r²SCAN+U+rVV10 run on Cl6KRb2Ti (Immm) finished: Curie Weiss temperature = -0.51 K
r²SCAN run on AlIrO6Sc (P-31c) finished: Curie Weiss temperature = -472 K
r²SCAN+U run on Sr2MnTaO6 (I4/mmm) finished: Curie Weiss temperature = -57 K
r²SCAN+U+rVV10 run on Co3MnO8 (R-3m) finished: Curie Weiss temperature = -11 K